According to r2SCAN molecular dynamics, the recoil ejection of TiO from the surface of TiN(100) in which 2.8 N per nm² have been replaced by O, from an initially bare slab (one trajectory at a recoil energy of 11.07 eV, collective outward-normal kick to TiO including bridging ligands, 3 Ti-N, 1 Ti-O and 4 O-Ti surface bonds, Ti 0.22 Å below the highest atom, 0.71 nm² cell, 0 K) has a TiO kinetic energy perpendicular to the surface at 103.59 fs of 1.32 eV and a TiO kinetic energy perpendicular to the surface at 128.36 fs of 1.10 eV.